Compound & Space group & Theory & Result \\
\hline
tetragonal FeNi2 & #141 & r²SCAN & volume 11.0 Å³ per atom \\
monoclinic TiTa4S10 & #12 & r²SCAN & net magnetic moment 0.00 μB per atom \\
rhombohedral Sc2Co2Ni15 & #166 & r²SCAN & formation energy -0.13 eV per atom \\
monoclinic Ca3NiSn3 & #12 & r²SCAN & net magnetic moment 0.00 μB per atom \\